Computed values

Ti2NiZn5 (I4/mmm) (+0.5% biaxial strain in the (110) plane) was studied in PBEsol, where its N(E) within ~0.2 eV of EF equals 0.672 states/eV per atom, its E_strained − E_unstrained equals 0.219 meV/atom and its mean biaxial stress (tension positive) equals 0.587 GPa.
Within r2SCAN, BiInSb2Te6 (Imm2) (+1.2% shear strain between [001] and [010]) is found to have a N(E) within ~0.2 eV of EF of 0.440 states/eV per atom, an E_strained − E_unstrained of 0.002 meV/atom and a shear stress of 0.020 GPa.
SiC (P-4m2) (-0.5% biaxial strain in the (001) plane) was studied in LDA, where its N(E) within ~0.2 eV of EF equals 0.247 states/eV per atom, its E_strained − E_unstrained equals 0.522 meV/atom and its mean biaxial stress (tension positive) equals -1.305 GPa.
Within MGGAC, HfMnTe4 (P-3m1) is found to have a N(E) within ~0.2 eV of EF of 0.308 states/eV per atom, an electron spin polarization in an energy window around EF of 71.75 % and a maximum local spin moment of 3.743 μ_B.
Within MS-PBEl, SrLaPt2P2 (P-3m1) (-2% biaxial strain in the (0001) plane) is found to have a N(E) within ~0.2 eV of EF of 0.290 states/eV per atom, an E_strained − E_unstrained of 15.23 meV/atom and a mean biaxial stress (tension positive) of -5.591 GPa.
HfRh4In2Si (P4/mmm) (-2% biaxial strain in the (001) plane) was studied in HSEsol, where its N(E) within ~0.2 eV of EF equals 0.295 states/eV per atom and its mean biaxial stress (tension positive) equals -6.413 GPa.
Mn2Hg2S3Te (Pmmm) was studied in HSE06 (remark: not the ground state), where its N(E) within ~0.2 eV of EF equals 0.093 states/eV per atom, its electron spin polarization in an energy window around EF equals 8.61 % and its maximum local spin moment equals 4.599 μ_B.
Within r2SCAN+rVV10, CuSnZn2O4 (Pmm2) is found to have a N(E) within ~0.2 eV of EF of 0.175 states/eV per atom, an electron spin polarization in an energy window around EF of -97.85 % and a maximum local spin moment of 0.654 μ_B.
PtPd2Cu6 (C2/m) was studied in HSE06, where its N(E) within ~0.2 eV of EF equals 0.220 states/eV per atom.
Nb3Mo3PbGe (R3) (+3% uniaxial strain along [0001], other dimensions held) was studied in OFR2, where its N(E) within ~0.2 eV of EF equals 0.461 states/eV per atom.
Within PBEsol, CrFeIr2 (Pmmm) (+1% biaxial strain in the (001) plane) (remark: doubtful) is found to have a N(E) within ~0.2 eV of EF of 1.014 states/eV per atom, a mean magnitude of the group velocity on the Fermi surface of 3.337 10⁵ m/s, an electron spin polarization in an energy window around EF of -2.47 %, a maximum local spin moment of 2.362 μ_B, a MAE per atom (> 0 for easy axis) of -0.312 meV/atom and a magnetocrystalline anisotropy energy density (positive for an easy axis) of -3.875 MJ/m³.
Nb3Mo5 (P4/mmm) was studied in PBEsol, where its N(E) within ~0.2 eV of EF equals 0.490 states/eV per atom.
Ca2Cu3AlGa4 (P-4m2) was studied in r2SCAN, where its N(E) within ~0.2 eV of EF equals 0.394 states/eV per atom.
Within AM05, TiV2Cu (P4mm) is found to have a N(E) within ~0.2 eV of EF of 1.160 states/eV per atom and a mean magnitude of the group velocity on the Fermi surface of 2.463 10⁵ m/s.
Within PBEsol, Pd2Al (P63/mmc) (on the lattice of Pd2Pb) is found to have a N(E) within ~0.2 eV of EF of 0.386 states/eV per atom, an elastic modulus C11 of 47.11 GPa, an elastic modulus C12 of 79.89 GPa, an elastic modulus C13 of 25.47 GPa, an elastic modulus C33 of 116.7 GPa and an elastic modulus C44 of 8.38 GPa.
Within HSE06+D3(BJ), V5Se2 (I4/mmm) (+3% shear strain between [100] and [001]) is found to have a N(E) within ~0.2 eV of EF of 0.551 states/eV per atom.
CoCu3 (I4/mmm) was studied in LDA, where its N(E) within ~0.2 eV of EF equals 1.171 states/eV per atom, its mean magnitude of the group velocity on the Fermi surface equals 1.899 10⁵ m/s, its electron spin polarization in an energy window around EF equals -71.97 %, its isotropic shear modulus μ (Hill approximation) equals 75.04 GPa, its isotropic Young's modulus in the Voigt–Reuss–Hill (VRH) scheme equals 200.4 GPa and its elastic modulus C11 equals 259.3 GPa.
Within WC, CrIr3 (Pm-3m) (+1.5% uniaxial strain along [111], other dimensions held) is found to have a N(E) within ~0.2 eV of EF of 0.743 states/eV per atom, a mean magnitude of the group velocity on the Fermi surface of 5.576 10⁵ m/s, an electron spin polarization in an energy window around EF of 40.65 % and a maximum local spin moment of 1.687 μ_B.
Within PBEsol, CoPd2PtTe6 (R-3) (at 1.5 GPa) is found to have a N(E) within ~0.2 eV of EF of 0.473 states/eV per atom.
gamma-Cu3Sn (Fm-3m) (at 4 GPa) was studied in PBEsol+D3(BJ), where its N(E) within ~0.2 eV of EF equals 0.201 states/eV per atom and its mean magnitude of the group velocity on the Fermi surface equals 12.96 10⁵ m/s.
Co2Pt2Cu3 (C2/m) (+1.5% biaxial strain in the (001) plane) was studied in HSE06, where its N(E) within ~0.2 eV of EF equals 0.296 states/eV per atom, its electron spin polarization in an energy window around EF equals -24.37 % and its maximum local spin moment equals 2.356 μ_B.
Within WC, Re5Ni (P4/mmm) is found to have a N(E) within ~0.2 eV of EF of 1.003 states/eV per atom.
SrCuSe2 (Cmcm) (+2.4% biaxial strain in the (001) plane, other dimensions held) was studied in r2SCAN, where its N(E) within ~0.2 eV of EF equals 0.140 states/eV per atom, its E_strained − E_unstrained equals 8.717 meV/atom and its mean biaxial stress (tension positive) equals 2.162 GPa.
Within PBEsol, Ta4Mo3 (C2/m) is found to have a N(E) within ~0.2 eV of EF of 0.685 states/eV per atom.
Within optB86b-vdW+SOC, TiCo4Ge3 (I4/mmm) is found to have a N(E) within ~0.2 eV of EF of 0.924 states/eV per atom, a maximum local spin moment of 0.650 μ_B and a maximum on-site orbital magnetic moment (absolute value) of 0.032 μ_B.
Within OFR2, Sc2Pd4ZnIn (R-3m) is found to have a N(E) within ~0.2 eV of EF of 0.527 states/eV per atom.
Within r2SCAN+SOC, CMn2 (P-3m1) is found to have a N(E) within ~0.2 eV of EF of 0.624 states/eV per atom, a maximum local spin moment of 2.779 μ_B and a maximum on-site orbital magnetic moment (absolute value) of 0.002 μ_B.
Within PBEsol, Ni3N (P6322) (-2% uniaxial strain along [11-20]) is found to have a N(E) within ~0.2 eV of EF of 0.591 states/eV per atom, an E_strained − E_unstrained of 2.470 meV/atom and a uniaxial normal stress (compression negative) of -4.059 GPa.
CoFe (Cmme) was studied in PBEsol, where its N(E) within ~0.2 eV of EF equals 1.135 states/eV per atom, its mean magnitude of the group velocity on the Fermi surface equals 2.703 10⁵ m/s, its electron spin polarization in an energy window around EF equals -58.99 % and its maximum local spin moment equals 2.416 μ_B. In the lab, CoFe (CuZn type, Pm-3m) shows an ordered moment of 3 μB (for Fe, ordered state).
Ta3Co5 (Cmmm) (at 4 GPa) was studied in SG4, where its N(E) within ~0.2 eV of EF equals 0.910 states/eV per atom.
Within rMS-RPBEl, CaNbS3 (Pm-3m) is found to have a N(E) within ~0.2 eV of EF of 0.280 states/eV per atom.
B5PBi2Sb2 (I-4m2) was studied in r2SCAN, where its N(E) within ~0.2 eV of EF equals 0.030 states/eV per atom.